the VHf2C3(110) surface (I4/mmm) (slab thickness = 9.0 Å) was studied in r²SCAN+SOC, where its work function Φ equals 3.7 eV.
Within r2SCAN, the (10-10) surface of Ti6In2O (P-3m1) (5.1 Å film) is found to have a work function Φ of 4.1 eV.
the In2Pd4Ca(100) surface (P42/mnm) (slab thickness = 11.7 Å) was studied in HSE06, where its work function Φ equals 3.5 eV.
Within BEEF-vdW, the (110) surface of SrAuBi (F-43m) (10.0 Å film) is found to have a work function Φ of 3.2 eV.